Computed values

[ωB97M-V//ωB97X-D3(BJ)] gaseous Mo(N(SiH3)2)(N(CH3)2)3: ground-state spin multiplicity = 1
[ωB97M-V//ωB97X-D3(BJ)] gaseous MoMeF, name: fluoro(methyl)molybdenum: ground-state spin multiplicity = 5
[ωB97M-V//ωB97X-D3(BJ)] gaseous IrH(CO), name: carbonylhydridoiridium: ground-state spin multiplicity = 1
[ωB97M-V//ωB97X-D3(BJ)] gaseous Ta(NEtMe)3⁻, anion of: tris(ethylmethylamido)tantalum (remark: the ion is at best metastable): ground-state spin multiplicity = 2
[ωB97M-V//ωB97X-D3(BJ)] gaseous Ru(CH3NC(CH2)NCH3)(Me-amd)(CO)2, Me-amd: N,N'-dimethylacetamidinate: ground-state spin multiplicity = 2
[ωB97M-V//ωB97X-D3(BJ)] gaseous MnCl(CO), name: carbonylchloromanganese: ground-state spin multiplicity = 5
[ωB97M-V//ωB97X-D3(BJ)] gaseous MoF3(NH2)⁻, anion of: amidotrifluoromolybdenum: ground-state spin multiplicity = 4
[ωB97M-V//PBE0-D3(BJ)] gaseous Ru(CH2CHCHCH2)(PhEt), PhEt: ethylbenzene: ground-state spin multiplicity = 1
[ωB97M-V//ωB97X-D3(BJ)] gaseous MoCl3(OtBu)⁺, cation of: (tert-butoxo)trichloromolybdenum: ground-state spin multiplicity = 2
[ωB97M-V//ωB97X-D3(BJ)] gaseous Ru(CH3C(CH2)C(CH2)CH2)(CO)3: ground-state spin multiplicity = 2
[ωB97M-V//ωB97X-D3(BJ)] gaseous NbH, name: niobium monohydride: ground-state spin multiplicity = 5
[ωB97M-V//ωB97X-D3(BJ)] gaseous Co(SiH2Cl)Cl: ground-state spin multiplicity = 4
[ωB97M-V//ωB97X-D3(BJ)] gaseous FeBr2(CO)2⁺, cation of: dibromodicarbonyliron (remark: a ground state's spin is unsure): ground-state spin multiplicity = 6
[ωB97M-V//ωB97X-D3(BJ)] gaseous Rh(SiH3), name: (silyl)rhodium: ground-state spin multiplicity = 3
[ωB97M-V//PBE0-D3(BJ)] gaseous RuCpCl(CO)2: ground-state spin multiplicity = 1
[ωB97M-V//ωB97X-D3(BJ)] gaseous HfMe⁻, anion of: methylhafnium (remark: more diffuse functions might bind the anion more; the ion is at best metastable): ground-state spin multiplicity = 3
[ωB97M-V//ωB97X-D3(BJ)] gaseous VCl3(SH)⁺, cation of: trichloro(sulfanyl)vanadium: ground-state spin multiplicity = 1
[ωB97M-V//ωB97X-D3(BJ)] gaseous Cu(CNMe)⁻, in loosely held pieces, anion of: (methyl isocyanide)copper: ground-state spin multiplicity = 1
[ωB97M-V//ωB97X-D3(BJ)] gaseous Sc(OMe)⁻, anion of: methoxoscandium: ground-state spin multiplicity = 2
[ωB97M-V//ωB97X-D3(BJ)] gaseous MoO2Br⁺, cation of: bromodioxomolybdenum: ground-state spin multiplicity = 1
[ωB97M-V//ωB97X-D3(BJ)] gaseous Ni(OH)(Me-amd)⁺, cation of: (N,N'-dimethylacetamidinato)(hydroxo)nickel (remark: a ground state's spin is unsure): ground-state spin multiplicity = 4
[ωB97M-V//ωB97X-D3(BJ)] gaseous MoCl2(CO)2⁻, anion of: dicarbonyldichloromolybdenum: ground-state spin multiplicity = 2
[ωB97M-V//ωB97X-D3(BJ)] gaseous Mo(PhEt)(CO)⁺, cation of: carbonyl(ethylbenzene)molybdenum: ground-state spin multiplicity = 2
[ωB97M-V//ωB97X-D3(BJ)] gaseous Hf(EtCp)(NMe2)2⁻, anion of: bis(dimethylamido)(ethylcyclopentadienyl)hafnium (remark: more diffuse functions might bind the anion more): ground-state spin multiplicity = 1
[ωB97M-V//ωB97X-D3(BJ)] gaseous ReO2⁻, anion of: rhenium dioxide: ground-state spin multiplicity = 3
[ωB97M-V//PBE0-D3(BJ)] gaseous BI: ground-state spin multiplicity = 1
[ωB97M-V//PBE0-D3(BJ)] gaseous Ga(triaz), triaz: 1,3-diisopropyltriazenido: ground-state spin multiplicity = 1
[ωB97M-V//ωB97X-D3(BJ)] gaseous FeF2(CO), name: carbonyldifluoroiron: ground-state spin multiplicity = 5
[ωB97M-V//ωB97X-D3(BJ)] gaseous In(C5Me5)Me⁺, cation of: methyl(pentamethylcyclopentadienyl)indium: ground-state spin multiplicity = 1
[ωB97M-V//ωB97X-D3(BJ)] gaseous HNSi, name: iminosilylene: ground-state spin multiplicity = 1
[ωB97M-V//ωB97X-D3(BJ)] gaseous SnCl2(NEtMe)⁺, cation of: dichloro(ethylmethylamido)tin (remark: the ion is at best metastable): ground-state spin multiplicity = 1
[ωB97M-V//ωB97X-D3(BJ)] gaseous Ir(OH)2⁺, cation of: dihydroxoiridium: ground-state spin multiplicity = 1